Simulation summary

compound	case	theory	remark	result
an isolated pair of neutral Ar and Sc atoms	lowest electronic state found, head-on collision, by centre-of-mass energy	scalar-relativistic LDA	not checked against measurements	distance of closest approach (at 1 eV) 2.095 Å; distance of closest approach (at 3 eV) 1.858 Å; distance of closest approach (at 10 eV) 1.571 Å; distance of closest approach (at 30 eV) 1.282 Å; distance of closest approach (at 100 eV) 0.955 Å; distance of closest approach (at 300 eV) 0.717 Å
C + P system (two neutral atoms in free space)	lowest state found, impact parameter b = 0, vs. Ecm	scalar-relativistic MP2	not checked against measurements	distance of closest approach (at 1000 eV) 0.2961 Å; distance of closest approach (at 3000 eV) 0.1668 Å
an isolated pair of neutral F and Ta atoms	lowest electronic state found, head-on collision, by centre-of-mass energy	scalar-relativistic Hartree-Fock	not checked against measurements; lacks spin-orbit coupling, which matters here	distance of closest approach (at 1 eV) 1.436 Å; distance of closest approach (at 3 eV) 1.393 Å; distance of closest approach (at 10 eV) 1.282 Å; distance of closest approach (at 30 eV) 1.117 Å; distance of closest approach (at 100 eV) 0.893 Å
Ga + In system (two neutral atoms in free space)	lowest state found, impact parameter b = 0, vs. Ecm	scalar-relativistic PBE0	not checked against measurements	distance of closest approach (at 1000 eV) 0.634 Å; distance of closest approach (at 3000 eV) 0.4569 Å
K + Se system (two neutral atoms in free space)	lowest state found, impact parameter b = 0, vs. Ecm	scalar-relativistic LDA	not checked against measurements	distance of closest approach (at 1 eV) 1.927 Å; distance of closest approach (at 3 eV) 1.814 Å; distance of closest approach (at 10 eV) 1.588 Å; distance of closest approach (at 30 eV) 1.319 Å; distance of closest approach (at 100 eV) 1.035 Å; distance of closest approach (at 300 eV) 0.771 Å
P + Sn system (two neutral atoms in free space)	lowest state found, impact parameter b = 0, vs. Ecm	scalar-relativistic MP2	not checked against measurements	distance of closest approach (at 1 eV) 1.786 Å; distance of closest approach (at 3 eV) 1.707 Å; distance of closest approach (at 10 eV) 1.547 Å; distance of closest approach (at 30 eV) 1.323 Å; distance of closest approach (at 100 eV) 1.036 Å; distance of closest approach (at 300 eV) 0.800 Å
Ne + Bi system (two neutral atoms in free space)	lowest state found, impact parameter b = 0, vs. Ecm	scalar-relativistic Hartree-Fock	not checked against measurements	distance of closest approach (at 300 eV) 0.778 Å; distance of closest approach (at 1000 eV) 0.544 Å; distance of closest approach (at 3000 eV) 0.3712 Å
an isolated pair of neutral As and In atoms	lowest electronic state found, head-on collision, by centre-of-mass energy	scalar-relativistic CCSD(T)	not checked against measurements	distance of closest approach (at 1 eV) 1.968 Å; distance of closest approach (at 3 eV) 1.840 Å; distance of closest approach (at 10 eV) 1.628 Å; distance of closest approach (at 30 eV) 1.391 Å; distance of closest approach (at 100 eV) 1.123 Å; distance of closest approach (at 300 eV) 0.896 Å
Ti + In system (two neutral atoms in free space)	lowest state found, impact parameter b = 0, vs. Ecm	scalar-relativistic MP2	not checked against measurements	distance of closest approach (at 1000 eV) 0.605 Å; distance of closest approach (at 3000 eV) 0.418 Å
Y + Te system (two neutral atoms in free space)	lowest state found, impact parameter b = 0, vs. Ecm	scalar-relativistic MP2	not checked against measurements	distance of closest approach (at 1 eV) 2.038 Å; distance of closest approach (at 3 eV) 1.967 Å; distance of closest approach (at 10 eV) 1.806 Å; distance of closest approach (at 100 eV) 1.242 Å; distance of closest approach (at 300 eV) 0.957 Å; distance of closest approach (at 1000 eV) 0.702 Å
Cd + Ta system (two neutral atoms in free space)	lowest state found, impact parameter b = 0, vs. Ecm	scalar-relativistic Hartree-Fock	not checked against measurements	distance of closest approach (at 300 eV) 0.969 Å; distance of closest approach (at 1000 eV) 0.731 Å; distance of closest approach (at 3000 eV) 0.538 Å
an isolated pair of neutral Cr and Hf atoms	lowest electronic state found, head-on collision, by centre-of-mass energy	scalar-relativistic MP2	not checked against measurements; lacks spin-orbit coupling, which matters here; less sure, as one determinant describes the pair poorly; far from CCSD(T), as second order isn't enough	distance of closest approach (at 1 eV) 1.520 Å; distance of closest approach (at 3 eV) 1.483 Å
Al + Fe system (two neutral atoms in free space)	lowest state found, impact parameter b = 0, vs. Ecm	scalar-relativistic Hartree-Fock	not checked against measurements	distance of closest approach (at 1 eV) 2.174 Å; distance of closest approach (at 3 eV) 1.864 Å; distance of closest approach (at 10 eV) 1.488 Å; distance of closest approach (at 30 eV) 1.173 Å; distance of closest approach (at 100 eV) 0.897 Å; distance of closest approach (at 300 eV) 0.664 Å
Fe + Tl system (two neutral atoms in free space)	lowest state found, impact parameter b = 0, vs. Ecm	scalar-relativistic Hartree-Fock	not checked against measurements	distance of closest approach (at 300 eV) 0.893 Å; distance of closest approach (at 1000 eV) 0.659 Å; distance of closest approach (at 3000 eV) 0.4796 Å
Mo + Ba system (two neutral atoms in free space)	lowest state found, impact parameter b = 0, vs. Ecm	scalar-relativistic MP2	not checked against measurements; less sure, as one determinant describes the pair poorly	distance of closest approach (at 1 eV) 2.115 Å; distance of closest approach (at 3 eV) 1.922 Å
an isolated pair of neutral Cr and Co atoms	lowest electronic state found, head-on collision, by centre-of-mass energy	scalar-relativistic PBE0	not checked against measurements	distance of closest approach (at 1 eV) 1.786 Å; distance of closest approach (at 3 eV) 1.575 Å; distance of closest approach (at 10 eV) 1.314 Å; distance of closest approach (at 30 eV) 1.115 Å; distance of closest approach (at 100 eV) 0.898 Å; distance of closest approach (at 300 eV) 0.698 Å